Computed values

* wurtzite gallium mononitride, substitutional manganese on the gallium site adjacent to fluorine in an interstitial position, charge +1, spin 1, about Cs symmetry, nucleus: Mn with 1 F at 1.85 Å and 4 N at 1.87 to 1.91 Å, part of the defect and with the most spin: hybrid DFT (HSE06) (remark: transition-metal guests' couplings missed their lab check; may be spin-contaminated; the orbital term is left out, and may be large) ⁵⁵Mn isotropic hyperfine coupling constant -73.5 MHz, ⁵⁵Mn anisotropic hyperfine coupling b (A∥ = a + 2b) 4.39 MHz